First-principles data

Formula & Symmetry & Case & Theory & Result \\
\hline
InGe2SbS5 & - & free-standing 2D crystal & PBE & mean NN distance 2.665 Å; vertical distance between the top and bottom atoms 12.53 Å; unit cell dimension a 3.873 Å; mean distance d_avg of the 6 nearest atoms from the In site 2.710 Å \\
Ni6SbSe2 & I4mm & - & PBE & average volume per atom 14.3 Å³/atom \\